At the r2SCAN meta-GGA level, La2AlRuO6 (P21/c) shows a shear modulus of 67 GPa and a Young's modulus of 180 GPa.
According to r2SCAN meta-GGA, Pb3SnO5 (Pmc21) has a shear modulus of 26 GPa and a Young's modulus of 61 GPa.
At the r2SCAN meta-GGA level, Sc₁₅Fe₇TlGeS₃₂ (Cm, monoclinic) shows a shear modulus of 28 GPa and a Young's modulus of 75 GPa.
According to r2SCAN meta-GGA, NiCo₂Ge₃ (Pnma, orthorhombic) has a shear modulus of 86 GPa and a Young's modulus of 216 GPa.
According to r²SCAN+rVV10, AcLuS₃ (Pnma, orthorhombic) has a shear modulus of 43 GPa and a Young's modulus of 109 GPa.
At the r2SCAN meta-GGA level, Cu3Ta4O12 (C2/m) shows a shear modulus of 32 GPa and a Young's modulus of 85 GPa.
According to r2SCAN meta-GGA, CuPdO2 (Pmna) has a shear modulus of 41 GPa and a Young's modulus of 115 GPa.
According to r2SCAN meta-GGA, Pt₇Li₄As₆ (Im3̄m, cubic) has a shear modulus of 47 GPa and a Young's modulus of 126 GPa.